Calculated properties

Crystal & Case & Functional & Remark & Result \\
\hline
(111) face of bare gold & ordered monolayer of the amine C4H11N (R-NH2 → RNH2*, R = butyl), 5.49 × 10¹⁴ molecules/cm², 2 per cell & rev-vdW-DF2 & this kind of calculation missed its lab check; such changes were mostly too negative; without the herringbone reconstruction; not every molecule is bonded to the surface & coating-induced work function change -2.21 eV \\
Ge(111), with one H on each top Ge atom & ordered monolayer of the alkyne C10H18 (Ge-H* + R-C≡CH → Ge-CH=CHR*, R = octyl), 3.61 molecules per nm², 1 per cell & BEEF-vdW on rev-vdW-DF2 geometries & this kind of calculation missed its lab check; such changes were mostly too negative & surface-dipole contribution to the work function change on coating (vacuum-level step, no band bending) -0.88 eV \\
uncoated rutile-phase SnO₂(110) & ordered monolayer of the thiol C11H24OS (R-SH → RS* + H*, R = 11-hydroxyundecyl, H* on a surface anion), 4.66 × 10¹⁴ molecules/cm², 2 per cell & BEEF-vdW on rev-vdW-DF2 geometries & this kind of calculation missed its lab check; sensitive to the slab's thickness; such changes were mostly too negative; may be far off, as the layer closes the slab's gap & surface-dipole contribution to the work function change on coating (vacuum-level step, no band bending) -1.67 eV \\
(111) face of bare iridium & ordered monolayer of the thiol C12H10S (R-SH → RS* + ½ H2, R = biphenyl-4-yl), 3.93 × 10¹⁴ molecules/cm², 2 per cell & rev-vdW-DF2 & this kind of calculation missed its lab check; such changes were mostly too negative & coating-induced work function change -1.98 eV \\
bare β-Ga2O3(010) & ordered monolayer of the amine C18H39N (R-NH2 → RNH2*, R = octadecyl), 2.91 molecules per nm², 2 per cell & BEEF-vdW on rev-vdW-DF2 geometries & this kind of calculation missed its lab check; such changes were mostly too negative; includes a rearrangement of the surface & surface-dipole contribution to the work function change on coating (vacuum-level step, no band bending) -1.75 eV \\
bare Ag(111) & ordered monolayer of the sulfonic acid C4H10O3S (R-SO3H → RSO3* + ½ H2, R = butyl), 4.63 molecules per nm², 1 per cell & BEEF-vdW on rev-vdW-DF2 geometries & this kind of calculation missed its lab check; such changes were mostly too negative & coating-induced work function change -0.90 eV \\
(0001) face of 4H-SiC fully covered with OH, one on each surface Si atom & ordered monolayer of the silanetriol C10H7F17O3Si (O-H* + R-Si(OH)3 → O-Si(OH)2R* + H2O, R = 1H,1H,2H,2H-perfluorodecyl), 3.05 × 10¹⁴ molecules/cm², 1 per cell & optB88-vdW on rev-vdW-DF2 geometries & this kind of calculation missed its lab check; on the hexagonally stacked one of this polytype's two terraces; such changes were mostly too negative; the silanes aren't cross-linked; the uncoated slab has two close forms, which differ in work function; the reference surface relaxed to a lower form & surface-dipole contribution to the work function change on coating (vacuum-level step, no band bending) 1.08 eV \\
(111) face of bare rhodium & ordered monolayer of the amine C6H7N (R-NH2 → RNH2*, R = phenyl), 4.6 × 10¹⁴ molecules/cm², 2 per cell & optB88-vdW on rev-vdW-DF2 geometries & this kind of calculation missed its lab check; such changes were mostly too negative; noisy by about 0.05 eV; not every molecule is bonded to the surface & coating-induced work function change -1.86 eV \\
Si(111), with one OH on each top Si atom & ordered monolayer of the aminosilane C16H37NSi (O-H* + R-SiMe2(NMe2) → O-SiMe2R* + HNMe2, R = dodecyl), 2.61 × 10¹⁴ molecules/cm², 1 per cell & BEEF-vdW on rev-vdW-DF2 geometries & this kind of calculation missed its lab check; such changes were mostly too negative & surface-dipole contribution to the work function change on coating (vacuum-level step, no band bending) -0.22 eV \\
(101̄0) face of bare ruthenium & ordered monolayer of the carboxylic acid C5H10O2 (R-COOH → RCOO* + ½ H2, R = butyl), 4.36 × 10¹⁴ molecules/cm², 1 per cell & rev-vdW-DF2 & this kind of calculation missed its lab check; such changes were mostly too negative & coating-induced work function change -1.47 eV \\
bare ZnO(101̄0) in the wurtzite structure & ordered monolayer of the carboxylic acid C7H5F9O2 (R-COOH → RCOO* + H*, R = 1H,1H,2H,2H-perfluorohexyl, H* on a surface anion), 1.99 × 10¹⁴ molecules/cm², 1 per cell & rev-vdW-DF2 & this kind of calculation missed its lab check; such changes were mostly too negative & surface-dipole contribution to the work function change on coating (vacuum-level step, no band bending) 0.12 eV \\
(110) face of bare tungsten & ordered monolayer of the phosphonic acid C6H2F5O3P (R-PO(OH)2 → RPO3H* + ½ H2, R = pentafluorophenyl), 4.04 × 10¹⁴ molecules/cm², 2 per cell & rev-vdW-DF2 & this kind of calculation missed its lab check; such changes were mostly too negative & coating-induced work function change -1.12 eV \\
bare WC(0001), ending in W & ordered monolayer of the amine C10H6F17N (R-NH2 → RNH2*, R = 1H,1H,2H,2H-perfluorodecyl), 2.28 × 10¹⁴ molecules/cm², 1 per cell & rev-vdW-DF2 & this kind of calculation missed its lab check; such changes were mostly too negative & coating-induced work function change -0.94 eV \\
bare hexagonal La₂O₃(0001) & ordered monolayer of the alcohol C8H18O (R-OH → RO* + H*, R = octyl, H* on a surface anion), 4.99 × 10¹⁴ molecules/cm², 2 per cell & rev-vdW-DF2 & this kind of calculation missed its lab check; such changes were mostly too negative; includes a rearrangement of the surface & surface-dipole contribution to the work function change on coating (vacuum-level step, no band bending) -0.98 eV \\
bare AlN(10-10) & ordered monolayer of the alcohol C8H18O (R-OH → RO* + H*, R = octyl, H* on a surface anion), 4.32 molecules per nm², 2 per cell & BEEF-vdW on rev-vdW-DF2 geometries & this kind of calculation missed its lab check; such changes were mostly too negative & surface-dipole contribution to the work function change on coating (vacuum-level step, no band bending) -0.04 eV \\
bare (1̄11) surface of the monoclinic polymorph of HfO₂ & ordered monolayer of the phosphonic acid C6H2F5O3P (R-PO(OH)2 → RPO3H* + H*, R = pentafluorophenyl, H* on a surface anion), 2.29 × 10¹⁴ molecules/cm², 1 per cell & r2SCAN+rVV10 on rev-vdW-DF2 geometries & this kind of calculation missed its lab check; such changes were mostly too negative; protons moved, so the layer isn't quite the equation's product & surface-dipole contribution to the work function change on coating (vacuum-level step, no band bending) -0.05 eV \\
diamond(111), with one H on each top C atom & ordered monolayer of the alkyne C12H5F17 (C-H* + R-C≡CH → C-CH=CHR*, R = 1H,1H,2H,2H-perfluorodecyl), 3.65 molecules per nm², 2 per cell & rev-vdW-DF2 & this kind of calculation missed its lab check; such changes were mostly too negative & surface-dipole contribution to the work function change on coating (vacuum-level step, no band bending) 1.35 eV \\
bare tetragonal SrTiO3(001), TiO2-ended & ordered monolayer of the phosphonic acid C6H7O3P (R-PO(OH)2 → RPO3H* + H*, R = phenyl, H* on a surface anion), 4.95 molecules per nm², 3 per cell & BEEF-vdW on rev-vdW-DF2 geometries & this kind of calculation missed its lab check; such changes were mostly too negative; not every molecule is bonded to the surface; protons moved, so the layer isn't quite the equation's product & surface-dipole contribution to the work function change on coating (vacuum-level step, no band bending) -1.05 eV \\
bare rutile TiO2(110) & ordered monolayer of the phosphonic acid C7H9O3P (R-PO(OH)2 → RPO3H* + H*, R = benzyl, H* on a surface anion), 5.23 molecules per nm², 2 per cell & rev-vdW-DF2 & this kind of calculation missed its lab check; sensitive to the slab's thickness; such changes were mostly too negative; not every molecule is bonded to the surface; protons moved, so the layer isn't quite the equation's product & surface-dipole contribution to the work function change on coating (vacuum-level step, no band bending) -1.51 eV \\
(0001) face of bare titanium & ordered monolayer of the thiol C18H38S (R-SH → RS* + ½ H2, R = octadecyl), 5.39 × 10¹⁴ molecules/cm², 2 per cell & rev-vdW-DF2 & this kind of calculation missed its lab check; r2SCAN+rVV10's magnetism here may be an artefact; such changes were mostly too negative; without spin, though the layer may be magnetic & coating-induced work function change -2.14 eV \\
bare Al(111) & ordered monolayer of the thiol C10H5F17S (R-SH → RS* + ½ H2, R = 1H,1H,2H,2H-perfluorodecyl), 2.9 molecules per nm², 1 per cell & r2SCAN+rVV10 on rev-vdW-DF2 geometries & this kind of calculation missed its lab check; such changes were mostly too negative; a thicker slab binds a little more weakly & coating-induced work function change 0.20 eV \\
uncoated TiN(100) substrate & ordered monolayer of the sulfonic acid C10H5F17O3S (R-SO3H → RSO3* + ½ H2, R = 1H,1H,2H,2H-perfluorodecyl), 2.8 × 10¹⁴ molecules/cm², 1 per cell & r2SCAN+rVV10 on rev-vdW-DF2 geometries & this kind of calculation missed its lab check; such changes were mostly too negative & coating-induced work function change 1.60 eV \\
(110) face of bare niobium & ordered monolayer of the carboxylic acid C5H10O2 (R-COOH → RCOO* + ½ H2, R = butyl), 5.21 × 10¹⁴ molecules/cm², 2 per cell & rev-vdW-DF2 & this kind of calculation missed its lab check; such changes were mostly too negative; a carboxylate has bent over, and binds through its carbon too & coating-induced work function change -1.18 eV \\
(110) face of bare tantalum & ordered monolayer of the thiol C18H38S (R-SH → RS* + ½ H2, R = octadecyl), 3.72 × 10¹⁴ molecules/cm², 2 per cell & BEEF-vdW on rev-vdW-DF2 geometries & this kind of calculation missed its lab check; such changes were mostly too negative & coating-induced work function change -2.08 eV \\